Compound	Space group	Method	Mean phonon frequency (Hf) [cm-1]	Mean phonon frequency (Zr) [cm-1]	Mean phonon frequency (Ni) [cm-1]	Mean phonon frequency (Sb) [cm-1]
tetragonal Hf1 Ni4 Sb4 Zr2	I-42m	r2SCAN meta-GGA	128	186	198	145